DFT results

Compound, Space group, Case, Method, Remark, Core-level Sn 3d binding-energy shift (relative to the perfect crystal) [eV]
rutile SnO2, P42/mnm, "Ag on Sn's site, charge +1, atom: Sn with 6 O at 2.05 to 2.08 Å, 3.2 Å from the defect", PBEsol ΔSCF on r²SCAN geometries, "such values missed their lab check, which had only other elements", 0.23